Computed values

We ran PBE0-D3(BJ)//ωB97X-D3(BJ) on the gas-phase dissociative ionization e⁻ + GeMeCl3 → GeMeCl2⁺ + Cl + 2 e⁻ (remark: not checked against measurements) and found that its thermochemical threshold energy at 0 K is 11.64 eV.
When the gas-phase ion-pair formation e⁻ + SiMe2(NCO) → SiMe(NCO)⁺ + CH3⁻ + e⁻ is calculated with ωB97M-V//ωB97X-D3(BJ) (remark: not checked against measurements), the thermochemical threshold energy at 0 K is 10.54 eV.
When the gas-phase electron-impact dissociative ionization Ru(CO)(NH3) + e⁻ → CO⁺ + Ru(NH3) + 2e⁻ is calculated with CCSD(T)//ωB97X-D3(BJ) (remark: not checked against measurements; a ground state's spin is unsure), the thermochemical threshold energy at 0 K is 16.79 eV.
We ran B2GP-PLYP-D3(BJ)//ωB97X-D3(BJ) on the gas-phase dissociative electron attachment e⁻ + ZnMe2(NH3) → ZnMe(NH3)⁻ (as loosely held pieces) + CH3 (remark: not checked against measurements) and found that its thermochemical threshold energy at 0 K is 2.37 eV.